DFT results

Na2Tl3Br5(100) [C2/m], d_slab = 12.7 Å by PET-OMat-S (machine-learned potential) => surface energy 0.15 J/m²
Ca3Mg2In3(100) [Immm], d_slab = 11.7 Å by r2SCAN meta-GGA => surface energy 0.95 J/m²
Pd3Ge(010) [Pnma], d_slab = 11.6 Å by r2SCAN meta-GGA => surface energy 1.64 J/m²
CdHg2Se2Te(110) [Cmc21], d_slab = 6.6 Å by r2SCAN meta-GGA => surface energy 0.20 J/m²
LaPtPdGa2(100) [P4/nmm], d_slab = 8.6 Å by r2SCAN+SOC (remark: doubtful: it includes the strain energy of another functional's geometry) => surface energy 1.21 J/m²
TaMo3(110) [Fm-3m], d_slab = 13.4 Å by DFT (PBEsol) => surface energy 3.12 J/m²
Ga4AlP5(11-20) [R3m], d_slab = 3.8 Å by PET-OMat-S (machine-learned potential) => surface energy 0.61 J/m²
Pd2InAl(110) [P4/mmm], d_slab = 8.6 Å by PET-OMat-S (machine-learned potential) => surface energy 0.91 J/m²
MgAgSn(110) [F-43m], d_slab = 4.6 Å by r2SCAN meta-GGA => surface energy 0.79 J/m²
Ag4Cu5(001) [P-1], d_slab = 5.8 Å by DFT (PBEsol) => surface energy 1.31 J/m²
Mg2CdZnO4 [I-42m], (100) surface, 4.7 Å film by HSE06 hybrid DFT (remark: doubtful: it includes the strain energy of another functional's geometry) => surface energy 2.42 J/m²
CdS(010) [Pmmn], d_slab = 12.7 Å by r2SCAN meta-GGA => surface energy 0.30 J/m²
TiTaNi2Si2(010) [Amm2], d_slab = 7.9 Å by PET-OMat-S (machine-learned potential) => surface energy 2.01 J/m²
MgY2CoO6 [R-3], (11-20) surface, 10.8 Å film by vdW-DF2 (remark: doubtful: it includes the strain energy of another functional's geometry) => surface energy 1.16 J/m²
Hf4SbAs2P [P-6m2], (11-20) surface, 9.4 Å film by HSE06 hybrid DFT (remark: doubtful: it includes the strain energy of another functional's geometry) => surface energy 1.53 J/m²
V4Mo [R-3m], (0001) surface, 4.3 Å film by DFT-LDA (remark: doubtful: it includes the strain energy of another functional's geometry) => surface energy 3.09 J/m²
Ti2ZnAl3(100) [Cmmm], d_slab = 7.7 Å by DFT (PBEsol) => surface energy 1.98 J/m²
TiMo(010) [Pmmn], d_slab = 7.9 Å by r2SCAN meta-GGA => surface energy 2.65 J/m²
TaSnSe2(11-20) [P63/mmc], d_slab = 6.8 Å by r2SCAN meta-GGA => surface energy 0.81 J/m²
NbMoPt4 [Pmmm], (110) surface, 4.5 Å film by DFT (PBEsol) => surface energy 2.11 J/m²
CrNi5(10-10) [P-62m], d_slab = 14.7 Å by MEAM (force field) => surface energy 1.95 J/m²
In2Sn7(10-11) [P-31m], d_slab = 8.5 Å by DFT (PBEsol) => surface energy 0.47 J/m²
Au2ZnAl2(010) [Pmmn], d_slab = 10.8 Å by PET-MAD-S 1.6 (machine-learned potential) => surface energy 0.98 J/m²
PtPdSi2(010) [Pmc21], d_slab = 12.0 Å by DFT-LDA (remark: doubtful: it includes the strain energy of another functional's geometry) => surface energy 2.50 J/m²